First-principles data

According to GGA-PBEsol, the (11-20) surface of Ca4N2BrI (R-3m) (5.6 Å film) has a surface energy of 0.83 J/m2.
At the TM level, the (010) face of TaLaN2O (P2_1/m) (film 7.8 angstroms in thickness) (remark: doubtful: it includes the strain energy of another functional's geometry) shows a surface energy of 1.07 J/m2.
According to BEEF-vdW, the (100) face of SnIn2ZnSr (I4mm) (film 9.5 angstroms in thickness) (remark: doubtful: it includes the strain energy of another functional's geometry) has a surface energy of 0.42 J/m2.
According to HSE, the (001) surface of Y2LuScO6 (P21/c) (8.6 Å film) has a surface energy of 1.31 J/m2.
At the LDA level, the (010) face of AlIn2NP2 (Imm2) (film 5.9 angstroms in thickness) (remark: doubtful: it includes the strain energy of another functional's geometry) shows a surface energy of 1.07 J/m2.
At the PET-OMAD-S (machine-learned potential) level, the (100) face of W4TaTi3 (Cmm2) (film 7.9 angstroms in thickness) shows a surface energy of 2.94 J/m2.
At the r²SCAN level, the (11-20) surface of Ta3WC3 (R3m) (7.7 Å film) shows a surface energy of 3.38 J/m2.
According to rigid-ion Morse (force field), the (001) surface of Al2O3 (P21/c) (5.0 Å film) has a surface energy of 1.84 J/m2. As measured, Al2O3 (phase not stated) has a mean surface energy of 0.905 J/m² (polycrystal).
At the HSE level, the (11-20) surface of YAgAl (P-6m2) (11.4 Å film) (remark: doubtful: it includes the strain energy of another functional's geometry) shows a surface energy of 1.30 J/m2.
At the PET-OMat-S (machine-learned potential) level, the (11-20) face of NiPdCo4 (P-6m2) (film 5.1 angstroms in thickness) shows a surface energy of 2.15 J/m2.
According to r2SCAN+D3(BJ), the (110) face of Nowotny–Juza ZnLiAs (film 4.2 angstroms in thickness) has a surface energy of 0.70 J/m2.
At the optPBE-vdW level, the (100) face of CaBe2Ge2-type Ni2CeAs2 (film 6.3 angstroms in thickness) (remark: doubtful: it includes the strain energy of another functional's geometry) shows a surface energy of 1.09 J/m2.